Task: estimate the r2SCAN+SOC result for a neutral Cu vacancy in ZrIr2Cu (P4/mmm) (32-atom cell, from the pure elements).
Answer: ΔEf 1.89 eV

Task: estimate the HSE06 result for a neutral Au vacancy in PtPdAuBi (F-43m) (32-atom cell).
Answer: DOS near EF (about ±0.4 eV) 0.284 states/eV per atom

Q: What does HISS+SOC give for a (110) slab of CaMgAu2 (P4/mmm, no. 123) (film 12.1 angstroms in thickness)?
A: The theoretical band gap is 0.00 eV.

Q: What does r²SCAN give for a (101) slab of WPtAu (P4/nmm, no. 129) (film 8.1 angstroms in thickness)?
A: The surface energy σ is 1.93 J m-2.

Task: estimate the r²SCAN result for Sc3CuO (Cmcm, no. 63).
Answer: a 3.288 angstrom, b-axis length 11.28 angstrom, c 8.657 angstrom, mass density 4.435 g cm⁻³, average nearest-neighbor distance 2.344 angstrom and minimum atomic pair distance r_min 2.254 angstrom

Q: What does PET-OMat-S (machine-learned potential) give for a (101) slab of ThCr2Si2-type BaRu2As2 (film 3.9 angstroms in thickness)?
A: The surface energy σ is 1.16 J m-2.

Q: What does r2SCAN+D3(BJ) give for a (100) slab of Ag2Ga2SSe3 (C2, no. 5) (film 5.4 angstroms in thickness)?
A: The surface energy σ is 0.87 J m-2.

Task: estimate the HSE06+D3(BJ) result for a neutral S vacancy (site 4 of 7) in Ti2Mo2S7Te (P3m1) (36-atom cell, from the pure elements) (remark: doubtful: it includes the strain energy of another functional's geometry).
Answer: ΔEf 4.07 eV

Q: What does HSE06 give for a slab model of the (100) surface of K2NaScF6 (approx. thickness 12 Å, H instead of the outermost F)?
A: The theoretical lowest direct bandgap is 4.260 eV.

Task: estimate the r2SCAN+D3(BJ) result for In substituting for Rh in VRh (P4/mmm) (1 in 16).
Answer: energy of substitution 0.89 eV

Task: estimate the HISS result for the (100) surface of In2GaTe2Se (I4mm) (8.4 Å film).
Answer: theoretical band gap 0.00 eV

Task: estimate the r²SCAN result for neutral interstitial O in CaNbSi2O7 (C2, no. 5) (supercell size: 33 atoms).
Answer: DOS near EF (about ±0.4 eV) 0.389 states/eV per atom

Q: What does rigid-ion Morse (force field) give for the (11-20) surface of alpha-Fe2O3 (R-3c) (7.0 Å film)?
A: The surface energy σ is 3.73 J m-2.
Experimentally, Fe2O3 (R-3c) has a mean surface energy of 1.357 J/m².

Task: estimate the PBEsol result for the (001) surface of PtN2 (Pa-3) (4.8 Å film) (remark: doubtful: the gap is so narrow that the bands may be crossed or inverted).
Answer: theoretical band gap 0.06 eV

Q: What does r2SCAN+D3(BJ) give for Ga2S2Te (R-3m, no. 166)?
A: The a is 3.644 angstrom, the c is 27.98 angstrom, the mass density is 5.127 g cm⁻³, the average nearest-neighbor distance is 2.483 angstrom and the average spacing between adjacent layers is 9.325 angstrom.

Task: estimate the r²SCAN result for a (10-10) slab of Ba2Pd6SiAs (R-3m, no. 166) (film 7.7 angstroms in thickness).
Answer: valence band maximum below the vacuum level 3.53 eV

Task: estimate the r²SCAN result for La2BiS (R-3m, no. 166).
Answer: a 4.440 angstrom and c 21.75 angstrom

Task: estimate the rev-vdW-DF2 result for Na incorporated on the Sr sublattice (8-fold site) in SrHfO3 (Cmcm, no. 63) (sublattice concentration 1/8) (remark: doubtful: it includes the strain energy of another functional's geometry).
Answer: energy of substitution 4.82 eV

Q: What does MACE-MPA-0 (machine-learned potential) give for a (0001) slab of La2Pd6P (R-3m, no. 166) (film 17.0 angstroms in thickness)?
A: The surface energy σ is 1.00 J m-2.

Task: estimate the PBEsol result for Rh21Ni2Pt (Immm, no. 71).
Answer: cell volume per atom 13.4 Å3/atom

Q: What does HSEsol give for Cl substituting for O in Sr2Ti2AsSbOF2 (I4mm) (1 in 4)?
A: The DOS near EF (about ±0.4 eV) is 0.209 states/eV per atom.

Task: estimate the MACE-MPA-0+D3(BJ) (machine-learned potential) result for Ga2PbBr6 (R3, no. 146).
Answer: second-order elastic constant C44 4.97 GPa and ν_VRH 0.236

Task: estimate the PET-OMat-S (machine-learned potential) result for vanadium incorporated on the Pt sublattice in L12 PtCu3 (sublattice concentration 1/8).
Answer: energy of substitution 1.49 eV

Task: estimate the LMBJ result for ordered MgSe0.2Te0.8 (I-4m2, no. 119).
Answer: harmonic average of the effective mass of holes over crystal directions 0.643 m₀

Q: What does HSE12 give for the (110) surface of CoSn4 (I41/acd) (4.3 Å film)?
A: The theoretical band gap is 0.00 eV.

Task: estimate the r²SCAN result for a two-dimensional (2D) nanosheet of Ni2AsSe2 (P63/mmc, no. 194) (2-layer slab).
Answer: DOS near EF (about ±0.2 eV) 0.470 states/eV per atom

Task: estimate the PBEsol result for SrGeF6 (P312).
Answer: cell volume per atom 15.4 Å3/atom

Q: What does r2SCAN+D3(BJ) give for Ni substituting for Nb in 1T-NbS2 (P-3m1) (1 in 9)?
A: The DOS near EF (about ±0.4 eV) is 0.486 states/eV per atom.

Task: estimate the HSE06 result for neutral antisite Fe on the Ga sublattice in ScFe4Ga4Al4 (I4/mmm, no. 139) (supercell size: 26 atoms).
Answer: DOS near EF (about ±0.4 eV) 0.298 states/eV per atom, near-EF spin polarization -23.07 %, net spin magnetic moment per cell 21.72 μ_B and largest atomic spin magnetic moment 3.134 μ_B

Task: estimate the LDA result for CuCr5Se8 (I-4m2, no. 119).
Answer: DOS near EF (about ±0.4 eV) 0.363 states/eV per atom, near-EF spin polarization 68.28 % and largest atomic spin magnetic moment 3.275 μ_B

Q: What does r²SCAN give for a (110) slab of B2 VTc (film 10.6 angstroms in thickness)?
A: The average nearest-neighbor distance is 2.537 angstrom, the film thickness (nucleus to nucleus) is 8.329 angstrom and the minimum atomic pair distance r_min is 2.506 angstrom.

Q: What does PET-MAD-S 1.6 (machine-learned potential) give for a (101) slab of tetragonal Ag2CdI4 (I-42m, no. 121) (film 11.3 angstroms in thickness)?
A: The surface energy σ is 0.11 J m-2.